With r2SCAN+U, we obtain for Ac₂CuO₄ (I4/mmm) a shear modulus of 59 GPa and a Young's modulus of 152 GPa. With r2SCAN, we obtain for PbTi₂GeO₆ (R3) a shear modulus of 25 GPa and a Young's modulus of 64 GPa. Calculations on BaZn₂P₂ (P3̄m1) with r2SCAN yield a shear modulus of 43 GPa and a Young's modulus of 106 GPa. Calculations on Nb₅Si₃ (I4/mcm) with r2SCAN yield a shear modulus of 135 GPa and a Young's modulus of 332 GPa. Measurements on Nb5Si3 (I4/mcm) find a Young's modulus of 330 GPa. Calculations on AuPo2Te3 (Cmcm) with LDA yield a shear modulus of 15 GPa and a Young's modulus of 41 GPa. With r2SCAN, we obtain for Sc₂C (R3̄m) a shear modulus of 50 GPa and a Young's modulus of 126 GPa. With r2SCAN, we obtain for AlCr₂Te₄ (Fd3̄m) a shear modulus of 22 GPa and a Young's modulus of 58 GPa. With r2SCAN+U, we obtain for RaCr₂VO₆ (Cmc2₁) a shear modulus of 45 GPa and a Young's modulus of 119 GPa. Calculations on MgZn2BeTe4 (I-4) with r2SCAN yield a shear modulus of 24 GPa and a Young's modulus of 61 GPa. Calculations on GaSnVO₅ (P1̄) with r2SCAN+U yield a shear modulus of 56 GPa and a Young's modulus of 146 GPa. With r2SCAN, we obtain for Al₂Si₂O₇ (C2/c) a shear modulus of 88 GPa and a Young's modulus of 220 GPa. With r2SCAN, we obtain for Bi4Ge3Se6S6 (R3c) a shear modulus of 19 GPa and a Young's modulus of 46 GPa.